Calculated properties

ordered In0.5Al0.5Se [Cm], +2% uniaxial strain along [100], other dimensions held by GLLB-SC (remark: doubtful) → CBM effective mass 0.32 m_0
AlB3N4 [Imm2], at 4 GPa by r2SCAN+D3(BJ)-ATM → CBM effective mass 0.55 m_0
TaAlLi4O6 [Amm2], -3% biaxial strain in the (100) plane by DFT (PBEsol) → CBM effective mass 1.28 m_0
TiSi2O6 [C222] by mBJ (remark: doubtful) → CBM effective mass 6.44 m_0
ordered Ga1.5Al0.5O3 [Cm], +3% biaxial strain in the (001) plane, other dimensions held by DFT (PBE) → CBM effective mass 0.24 m_0
GeO2 [C2/c], +0.5% biaxial strain in the (001) plane by DFT (PBEsol) → CBM effective mass 0.47 m_0
pyrite-type MgF2, at 20 GPa by DFT (PBE) → CBM effective mass 0.52 m_0
TaSbO5 [Amm2] by DFT-LDA → CBM effective mass 0.48 m_0
Y2AlInN4 [R3m] by LAK → CBM effective mass 0.43 m_0
SnCdLi2S4 [Pmn2_1], +3% biaxial strain in the (010) plane by mBJ → CBM effective mass 0.40 m_0
Al3PAs2 [Cc] by r2SCAN meta-GGA (remark: doubtful) → CBM effective mass 0.32 m_0
kappa-Al2O3, +2% biaxial strain in the (001) plane, other dimensions held by DFT (PBEsol) → CBM effective mass 0.35 m_0
AgK5Se3 [P-62m] by r2SCAN meta-GGA → CBM effective mass 0.30 m_0
CaCu2O4 [I41/a], -3% biaxial strain in the (001) plane by r2SCAN meta-GGA → CBM effective mass 2.36 m_0
Ti2MgSrO6 [P4mm] by r2SCAN meta-GGA (remark: doubtful) → CBM effective mass 0.77 m_0
SnGe2O6 [C222] by r2SCAN meta-GGA → CBM effective mass 0.41 m_0